rVV10 predicts that an oxygen-for-fluorine substitution (site 2 of 6) in BaRh2F12 (P-1) (site fraction 1/24) has a net spin moment of the cell of 9 μB and a largest spin moment on one atom of 1.055 μB.